DFT results

MACE-MPA-0 (machine-learned potential) predicts that SnBa3S4O (R3m, rhombohedral) has an E_f of -1.70 eV atom⁻¹.
r²SCAN gives Bi2AlGa (R3m, rhombohedral) an E_f of -0.01 eV atom⁻¹.
HSE gives ZnV3 (P4/mmm, tetragonal) an E_f of -0.02 eV atom⁻¹.
MACE-MPA-0 (machine-learned potential) gives Nb2C (Pnnm, orthorhombic) an E_f of -0.51 eV atom⁻¹. As measured, Nb2C (hexagonal) has a formation enthalpy of -186.2 kJ/mol (298 K).
mBEEF gives Sr2Li3Al4Si (P-4m2) (remark: doubtful: it includes the strain energy of another functional's geometry) an E_f of -0.17 eV atom⁻¹.
RPA@r2SCAN gives GaAsO4 (F-43m, cubic) an E_f of -1.60 eV atom⁻¹. In the lab, GaAsO4 (P3121) shows a formation enthalpy of -1.739 eV/atom (298 K).
SG4 gives InAg3Sr2 (Cm, monoclinic) an E_f of -0.27 eV atom⁻¹.
r²SCAN predicts that Zn6HfSc2 (P6/mmm, hexagonal) has an E_f of -0.36 eV atom⁻¹.
vdW-DF-cx gives CdNSe3 (R-3) (remark: doubtful: it includes the strain energy of another functional's geometry) an E_f of 0.19 eV atom⁻¹.
mBEEF gives NaGaIn2Cl6 (R-3) an E_f of -1.27 eV atom⁻¹.
MACE-MPA-0 (machine-learned potential) gives ZnRh4La2Ge3 (P-4m2, tetragonal) an E_f of -0.86 eV atom⁻¹.
GGA-PBEsol predicts that In4P3As (Pmm2) has an E_f of -0.20 eV atom⁻¹.
r²SCAN gives TiY2LaO (P4/mmm, tetragonal) an E_f of -1.11 eV atom⁻¹.
HSE predicts that PtAuCuZn (Pmmm) (remark: doubtful: it includes the strain energy of another functional's geometry) has an E_f of -0.38 eV atom⁻¹.
r2SCAN+D3(BJ) gives In2B2O4SeS (Cm, monoclinic) (remark: doubtful: it includes the strain energy of another functional's geometry) an E_f of -1.76 eV atom⁻¹.
PET-OMAD-S+D3(BJ) (machine-learned potential) predicts that Ga4AlN5 (I4/m, tetragonal) has an E_f of -0.53 eV atom⁻¹.
r²SCAN gives In4As3Sb (Amm2, orthorhombic) an E_f of -0.33 eV atom⁻¹.
MACE-MPA-0 (machine-learned potential) predicts that B20 CoGe (P213, cubic) has an E_f of -0.21 eV atom⁻¹.
PBEsol+D3 gives MgAgInGa (Cm) (remark: doubtful: it includes the strain energy of another functional's geometry) an E_f of -0.14 eV atom⁻¹.
GGA-PBEsol predicts that Cu2Ga2Se2TeS (C2) has an E_f of -0.43 eV atom⁻¹.
r²SCAN predicts that Sn2HfGeO8 (Cmm2, orthorhombic) has an E_f of -2.34 eV atom⁻¹.
SCAN predicts that Pt2HfSc2 (P-3m1, trigonal) has an E_f of -1.23 eV atom⁻¹.
MACE-MPA-0 (machine-learned potential) gives Sc4Ba4AsP3 (I4mm, tetragonal) an E_f of -0.96 eV atom⁻¹.
GGA-PBEsol gives Ag6TeO6 (R-3, rhombohedral) (remark: doubtful: two programs disagree under PBEsol) an E_f of -0.37 eV atom⁻¹.